Computed values

rhombohedral Ba2SrCu3As3 in R32 (+1% uniaxial strain along [11-20]) was studied in HSE06 (remark: doubtful), where its calculated band gap equals 0.36 eV.

triclinic V3Se4 in P-1 was studied in r2SCAN, where its calculated band gap equals 0.00 eV.

Within DD-r2SCANH, monoclinic C14H4Se12 in P21 is found to have a calculated band gap of 2.57 eV.

monoclinic Ge2PN3 in P21 was studied in HSE06, where its calculated band gap equals 1.84 eV.

tetragonal UCu2Sn2 in P4/nmm was studied in HSE12s, where its calculated band gap equals 0.00 eV.

MoReS2Te2 in Cm (+1.2% shear strain between [001] and [010]) was studied in rVV10, where its calculated band gap equals 0.00 eV.

tetragonal HfTi4MoSi4 in P4/m was studied in PBEsol+DMFT, where its calculated band gap equals 0.00 eV.

Within HSE06+D3, monoclinic CCl3F3Si in C2/m is found to have a calculated band gap of 7.86 eV.

Within TASK, tetragonal MnNi5P in P4/mmm is found to have a calculated band gap of 0.00 eV.

orthorhombic TeO2 in Ima2 (+4.5% shear strain between [001] and [100]) was studied in LAK, where its calculated band gap equals 3.31 eV. As measured, unstrained TeO2 (amorphous) has an optical gap of 3.44 eV.

triclinic C28H14S2 in P-1 was studied in HSE06+D3, where its calculated band gap equals 2.04 eV.

monoclinic SiGe5O12 in Cm was studied in HSE06, where its calculated band gap equals 5.51 eV.

Cr2Ni2AgAu3 in Fmmm was studied in rVV10, where its calculated band gap equals 0.00 eV.

Within MS1, tetragonal Nb3Ru4Ni in I4/mmm is found to have a calculated band gap of 0.00 eV.

tetragonal PuOI in P4/nmm was studied in HSE06+D3(BJ) (remark: doubtful), where its calculated band gap equals 1.92 eV.

monoclinic ZrMo2Se4Te2 in Cm (+3% biaxial strain in the (010) plane) was studied in HISS+SOC, where its calculated band gap equals 0.00 eV.